Calculated properties

Formula & Case & Theory & Remark & Quadrupole coupling C_Q of ⁷¹Ga [MHz] \\
\hline
amorphous oxide of In and Ga in the atomic ratio 2:1 & Ga atom (bonded to 4 O; 2.15 Å from the defect) at an O vacancy (charge +2; the missing O was bonded to 3 Ga; nearest metals Ga at 2.2 Å, Ga at 2.5 Å, Ga at 2.6 Å, Ga at 2.8 Å and Ga at 3.1 Å) & LAK on r²SCAN geometries & such values missed their lab check; a learned potential made the glass; the structure isn't a minimum in HSE06 & -15.1 \\